Within r2SCAN+rVV10, the (110) surface of PtSn2O6 in P42/mnm is found to have a surface formation energy of 1.7 J/m2. The (10-14) surface of TlGe52Bi in R3m was studied in r2SCAN, where its surface formation energy equals 1.1 J/m2.